cubic Y2PdGa intermetallic [Fm-3m, no. 225], (110) surface plane, 9.9 Å thick by LDA → calculated band gap Eg 0.0 eV
orthorhombic BaSrPd2Pb6 intermetallic [Amm2, no. 38] by PBEsol → calculated band gap Eg 0.0 eV